{"formula": "bare Ir(111)", "case": "surface Ir atom (bonded to H and 9 Ir, and to Si of the adsorbate; 0.2 Å above the adsorbate-free surface's top heavy atom) beside reacted SiHCl3 (split into Cl2Si (on Ir), H (on Ir) and Cl (on Ir)), coverage 0.98 per nm²", "xc": "r²SCAN+rVV10", "remark": "other products may be lower", "bond length Ir-H [Å]": 1.59, "shortest bond length Ir-Ir [Å]": 2.67, "longest bond length Ir-Ir [Å]": 2.87, "bond length Ir-Si (to the adsorbate) [Å]": 2.32}